First-principles data

We ran LDA+SOC on a thin (0001)-oriented layer of AuMg3 (ca. 8 Å thick) and found that its density of states within about 0.2 eV of the Fermi energy is 0.393 states/eV per atom.

When the (0001) surface plane of CrSi2-type Ge2Ta (11.2 Å thick film) is calculated with rev-vdW-DF2, the density of states within about 0.2 eV of the Fermi energy is 0.722 states/eV per atom.

When hexagonal close-packed Ni is calculated with DFT-LDA, the density of states within about 0.2 eV of the Fermi energy is 1.960 states/eV per atom, the average electron speed at the Fermi level is 2.182 10⁵ m/s, the spin polarization ratio near the Fermi energy is -82.16 % and the largest local magnetic moment (spin contribution) is 0.637 μ_B. Measurements on Ni (fcc, Fm-3m) find an ordered moment of 0.6 μB (for Ni, 0 K, neutron diffraction).

When a thin (100)-oriented layer of FeLaSi (ca. 8 Å thick, in the ordered crystal's own setting, outermost La sites occupied by Y) is calculated with optB88-vdW, the density of states within about 0.2 eV of the Fermi energy is 0.797 states/eV per atom, the spin polarization ratio near the Fermi energy is -30.62 % and the largest local magnetic moment (spin contribution) is 1.416 μ_B.

When face-centered cubic Ru is calculated with DFT (PBEsol), the density of states within about 0.2 eV of the Fermi energy is 1.092 states/eV per atom and the average electron speed at the Fermi level is 6.756 10⁵ m/s.

When an ultrathin sheet of ordered W0.5Mo0.5Te2 (Pmn21, #31) (3-layer stack) is calculated with optB86b-vdW, the density of states within about 0.2 eV of the Fermi energy is 0.259 states/eV per atom.

We ran DFT (PBE) on ordered W0.5Mo0.5 (Imma, #74) and found that its density of states within about 0.2 eV of the Fermi energy is 0.525 states/eV per atom and its average electron speed at the Fermi level is 7.105 10⁵ m/s.

When the (010) surface of orthorhombic PtSi (Pnma) (3.6 Å film) is calculated with DFT (PBEsol), the density of states within about 0.2 eV of the Fermi energy is 0.615 states/eV per atom.

We ran DFT (PBE) on the (010) surface plane of CN2Ta2W (Amm2, #38) (4.6 Å thick film) and found that its density of states within about 0.2 eV of the Fermi energy is 0.980 states/eV per atom.

We ran PBEsol+SOC on a thin (010)-oriented layer of Cu2Ni (~7 Å thick, outermost Cu replaced by Au) (remark: doubtful) and found that its density of states within about 0.2 eV of the Fermi energy is 0.816 states/eV per atom.

When Al2Ga2PtZn (R3m, #160) is calculated with PW91, the density of states within about 0.2 eV of the Fermi energy is 0.327 states/eV per atom.

When the (100) surface plane of NbO4Ti (I-4m2, #119) (7.8 Å thick film) is calculated with revPBE, the density of states within about 0.2 eV of the Fermi energy is 0.177 states/eV per atom and the largest local magnetic moment (spin contribution) is 0.001 μ_B.

We ran DFT (PBE) on the (11-20) surface plane of Al4CuRu (R-3m, #166) (8.1 Å thick film) and found that its density of states within about 0.2 eV of the Fermi energy is 0.459 states/eV per atom.

We ran rev-vdW-DF2 on CuMn2Sn (Ama2, #40) and found that its density of states within about 0.2 eV of the Fermi energy is 0.779 states/eV per atom, its spin polarization ratio near the Fermi energy is -1.99 % and its largest local magnetic moment (spin contribution) is 2.516 μ_B.

When the (11-20) surface plane of InTl (R-3m, #166) (10.4 Å thick film) is calculated with DFT (PBE), the density of states within about 0.2 eV of the Fermi energy is 0.638 states/eV per atom.

We ran DFT-LDA on the (100) surface of Ba2Sb (I4/mmm) (7.9 Å film) and found that its density of states within about 0.2 eV of the Fermi energy is 0.626 states/eV per atom.

We ran PW91 on the (001) surface of C11b NbSi2 (I4/mmm) (8.2 Å film) and found that its density of states within about 0.2 eV of the Fermi energy is 0.363 states/eV per atom.

When the (110) surface plane of N2NbV (Cmc21, #36) (7.9 Å thick film) is calculated with r2SCAN+SOC, the density of states within about 0.2 eV of the Fermi energy is 0.567 states/eV per atom.

We ran DFT (PBEsol) on the (10-10) surface of CoCuSn2 (P-3m1) (3.4 Å film) (remark: doubtful) and found that its density of states within about 0.2 eV of the Fermi energy is 1.032 states/eV per atom.

We ran DFT-LDA on the (11-20) surface plane of ordered Zr0.5Ti0.5Ge (P-6m2, #187) (4.0 Å thick film) and found that its density of states within about 0.2 eV of the Fermi energy is 1.082 states/eV per atom.

We ran DFT-LDA on CGe2Si2Sn (Imm2, #44) and found that its density of states within about 0.2 eV of the Fermi energy is 0.203 states/eV per atom.

When a thin (111)-oriented layer of Al3Li (~12 Å thick, outermost Al replaced by Ga) is calculated with PBE+D3 (remark: doubtful), the density of states within about 0.2 eV of the Fermi energy is 0.356 states/eV per atom.

When the (111) surface plane of Ag (18.7 Å thick film) is calculated with rev-vdW-DF2, the density of states within about 0.2 eV of the Fermi energy is 0.275 states/eV per atom.

When the (001) surface of CoRu (Cmcm) (11.7 Å film) is calculated with r2SCAN+rVV10, the density of states within about 0.2 eV of the Fermi energy is 1.255 states/eV per atom, the spin polarization ratio near the Fermi energy is -7.10 % and the largest local magnetic moment (spin contribution) is 1.856 μ_B.